Formula & Case & Functional & Workfunction [eV] \\
\hline
RuO2 & sheet & LDA & 6.41 \\